Computed values

OH-terminated amorphous SiO₂ (4.1 OH nm⁻²), reaction [C7H17NO2Si]H* + Ru(EtCp)2 → [C7H17NO2Si]Ru(EtCp)* + EtCpH (Ru(EtCp)2 = bis(ethylcyclopentadienyl)ruthenium) at a full inhibitor layer of (3-aminopropyl)triethoxysilane (bound by APTES + H* → SiC7H18NO2* + C2H6O; 1.4 per nm²), less one molecule per cell,, 1.45 nm² cell
functional: ωB97M-V//r²SCAN+rVV10
remark: not checked against measurements; an unconfirmed saddle; one patch of a glass that a learned potential made; the slab has a lower form
transition-state energy (relative to the separated reactants): 2.16 eV
activation barrier (from the adsorbed state): 3.46 eV

clean Ru(0001), reaction RuO4 → RuO3* + O* at a full inhibitor layer of iodoethane (bound by EtI → C2H4* + I* + ½ H2; 2.5 per nm²), 1.57 nm² cell
functional: rev-vdW-DF2//r²SCAN+rVV10
remark: not checked against measurements; from a constrained structure, not a true saddle; the inhibitors move aside, over an unknown barrier
transition-state energy (relative to the separated reactants): -3.37 eV
shift of the transition-state energy by the inhibitor (inhibited less uninhibited surface, each at its best site): 1.16 eV

a-Si₃N₄ surface bearing 4.3 NH₂ groups and 4.3 NH groups per nm², reaction N-H* + Ta(NtBu)(NMe2)3 → N-Ta(NHtBu)(NMe2)3* (Ta(NtBu)(NMe2)3 = (tert-butylimido)tris(dimethylamido)tantalum), 1.16 nm² cell
functional: r²SCAN+rVV10
remark: this method missed its lab check on barriers; its edge-sharing tetrahedra may be unusually reactive; one patch of a glass that a learned potential made; the slab has a lower form
transition-state energy (relative to the separated reactants): -0.45 eV

bare W(110), reaction AlMe2(OiPr) → AlC4H10O* + CH3* (AlMe2(OiPr) = isopropoxodimethylaluminium) at a full inhibitor layer of acetylacetone (enol) (bound by Hacac → C5H7O2* + ½ H2; 2.7 per nm²), 1.48 nm² cell
functional: optB88-vdW//r²SCAN+rVV10
remark: not checked against measurements; from a constrained structure, not a true saddle
transition-state energy (relative to the separated reactants): 1.18 eV
activation barrier (from the adsorbed state): 1.88 eV
shift of the transition-state energy by the inhibitor (inhibited less uninhibited surface, each at its best site): 3.72 eV

amorphous Al2O3 with 7.2 OH per nm², reaction [C5H7O2]* + Ru(EtCp)2 → EtCp* + [C5H7O2]Ru(EtCp)* (Ru(EtCp)2 = bis(ethylcyclopentadienyl)ruthenium) at a full inhibitor layer of acetylacetone (enol) (bound by Hacac + OH* → C5H7O2* + H2O; 3.6 per nm²), less one molecule per cell,, 1.11 nm² cell
functional: r²SCAN+rVV10
remark: not checked against measurements; from a constrained structure, not a true saddle; one patch of a glass that a learned potential made; the slab has a lower form
transition-state energy (relative to the separated reactants): 5.35 eV
activation barrier (from the adsorbed state): 6.11 eV